Computed values

Task: estimate the r2SCAN on HSE06 geometries result for the Ge_{Zr}-Ga_{Zr} complex in m-ZrO2 (charge 0, spin 1/2, about C1 symmetry, nucleus: Zr with 7 O at 2.04 to 2.37 Å, 4.83 Å from the atom with the most spin) (remark: a lower, rearranged state exists; the isotropic part is numerically unsure by about 3 MHz; the isotropic part lacks core polarization; in a test radical the isotropic part was over 25% off the all-electron value).
Answer: isotropic ⁹¹Zr hyperfine coupling a -1.24 MHz

Task: estimate the hybrid DFT (HSE06) result for the Zr_{La}-Si_{La} complex in hexagonal La2O3 (P-3m1, #164) (charge +1, spin 1/2, about Cs symmetry, nucleus: Zr with 5 O at 2.04 to 2.45 Å and 1 Si at 3.09 Å, part of the defect and with the most spin) (remark: hardly checked against measurements for such a metal; this charge is never the stable one; much of the isotropic part may be the PAW potential's error; the isotropic part is numerically unsure by about 3 MHz; the orbital term is left out, and may be large; the isotropic part lacks core polarization).
Answer: isotropic ⁹¹Zr hyperfine coupling a -223 MHz

Q: What does hybrid DFT (HSE06) give for the Ti_{Hf}-La_{Zr} complex in HfZrO4 (Pc, #7) (polar orthorhombic phase, Hf and Zr in alternate (001) planes, charge -2, spin 1/2, about C1 symmetry, nucleus: Zr with 7 O at 2.05 to 2.26 Å, 3.47 Å from the atom with the most spin) (remark: hardly checked against measurements for such a metal; the isotropic part is numerically unsure by about 3 MHz; the isotropic part lacks core polarization)?
A: The isotropic ⁹¹Zr hyperfine coupling a is -2.73 MHz.

Task: estimate the DD-PBE0 on HSE06 geometries result for the Zr_{Al}-C_{Al} complex in α-Al2O3 (R-3c, #167) (charge -1, spin 1/2, about C1 symmetry, nucleus: Zr with 7 O at 1.91 to 2.82 Å and 1 C at 2.24 Å, part of the defect, 2.24 Å from the atom with the most spin) (remark: this charge is never the stable one; the isotropic part is numerically unsure by about 3 MHz; the isotropic part lacks core polarization).
Answer: isotropic ⁹¹Zr hyperfine coupling a -20.1 MHz

Task: estimate the r2SCAN on HSE06 geometries result for the V_{Zr}-F_{O} complex in ZrSiO4 (I41/amd, #141) (charge 0, spin 1/2, about C1 symmetry, nucleus: Zr with 8 O at 2.13 to 2.28 Å, 4.16 Å from the atom with the most spin) (remark: this charge is never the stable one; the isotropic part is numerically unsure by about 3 MHz; the isotropic part lacks core polarization; in a test radical the isotropic part was over 25% off the all-electron value).
Answer: isotropic ⁹¹Zr hyperfine coupling a 0.84 MHz